Simulation summary

We ran DFT-PBEsol on MgIn2GeN4 [I-42m] (remark: doubtful) and found that its mean electronic dielectric constant ε_∞ is 6.939 and its zero-frequency electronic refractive index (directional average) is 2.634.

When NaZrO₃ [#12] is calculated with DFT-r2SCAN, the mean electronic dielectric constant ε_∞ is 3.558 and the zero-frequency electronic refractive index (directional average) is 1.886.

We ran r2SCAN+D3(BJ) on MgCu₂SiS₂Se₂ [#5] and found that its mean electronic dielectric constant ε_∞ is 6.598 and its zero-frequency electronic refractive index (directional average) is 2.569.

When Zr₃GeO₈ [#121] is calculated with DFT-r2SCAN, the mean electronic dielectric constant ε_∞ is 4.785, the zero-frequency electronic refractive index (directional average) is 2.187 and the refractive index difference n_e − n_o is -0.086.

When Sr₂Cd₂In₆O₁₂Te [#42] is calculated with DFT-PBEsol (remark: doubtful), the mean electronic dielectric constant ε_∞ is 4.180 and the zero-frequency electronic refractive index (directional average) is 2.044.

We ran DFT-PBEsol on Mg2ZrS2O2 [Cm] and found that its mean electronic dielectric constant ε_∞ is 5.005 and its zero-frequency electronic refractive index (directional average) is 2.237.

We ran DFT-r2SCAN on BaIn₂O₄ [#182] and found that its mean electronic dielectric constant ε_∞ is 3.700 and its zero-frequency electronic refractive index (directional average) is 1.923.

We ran DFT-r2SCAN on Y₂OS₂ [#72] and found that its mean electronic dielectric constant ε_∞ is 5.763 and its zero-frequency electronic refractive index (directional average) is 2.401.

We ran DFT-PBEsol on MgAl₂Se₄ [#111] and found that its mean electronic dielectric constant ε_∞ is 5.711, its zero-frequency electronic refractive index (directional average) is 2.390 and its refractive index difference n_e − n_o is -0.084.

When ordered Rb₂Se₀.₅Te₀.₅ [#166] is calculated with r2SCAN+D3(BJ), the mean electronic dielectric constant ε_∞ is 3.178, the zero-frequency electronic refractive index (directional average) is 1.783 and the refractive index difference n_e − n_o is 0.001.

We ran SOGGA11 on AgCuAl₂S₄ [#121] (remark: doubtful) and found that its mean electronic dielectric constant ε_∞ is 6.679 and its zero-frequency electronic refractive index (directional average) is 2.584.

When Ag₂AlGaS₃Te [#1] is calculated with DFT-PBEsol (remark: doubtful), the mean electronic dielectric constant ε_∞ is 7.791 and the zero-frequency electronic refractive index (directional average) is 2.791.

We ran DFT-PBEsol on ZnIn₂SnO₆ [#148] (remark: doubtful) and found that its mean electronic dielectric constant ε_∞ is 4.933, its mean κ_lat (T = 300 K) is 5.249 W/(m K), its 300 K lattice thermal conductivity (LTC) transverse to the c axis is 5.269 W/(m K), its c-axis lattice thermal conductivity at 300 K is 5.208 W/(m K), its isotopically pure lattice thermal conductivity κ_pure at 300 K, averaged over x, y and z is 5.269 W/(m K) and its zero-frequency electronic refractive index (directional average) is 2.221.

We ran DFT-PBEsol on Tl₂TeSeO₆F₂ [#6] and found that its mean electronic dielectric constant ε_∞ is 4.357 and its zero-frequency electronic refractive index (directional average) is 2.087.

We ran AK13 on Ca3N2 [P63/mmc] and found that its mean electronic dielectric constant ε_∞ is 5.039 and its zero-frequency electronic refractive index (directional average) is 2.245.

We ran PBEsol+U on KZn₂BO₃Br₂ [#155] and found that its mean electronic dielectric constant ε_∞ is 2.653, its zero-frequency electronic refractive index (directional average) is 1.629 and its refractive index difference n_e − n_o is 0.036.